Formula; Case; Method; Remark; Integrated s spin density within the atom's PAW sphere [electrons]; p-orbital spin population in the atom's PAW sphere [electrons]
a-InGaZnO4 (low density, 4.75 g/cc); "O atom (neighbours Zn at 1.90 Å (which has 3 O), Zn at 1.96 Å (4 O), In at 2.06 Å (3 O); 4.19 Å from the defect) at an O vacancy holding one H (charge 0; as H on metal; the missing O was bonded to 2 In and 1 Zn; nearest metals Zn at 1.7 Å, In at 2.3 Å, In at 2.4 Å, Ga at 3.2 Å and Ga at 3.7 Å)"; LAK on r2SCAN geometries; "a learned potential made the glass; this form is never the stable one in HSE06"; 0.009; 0.094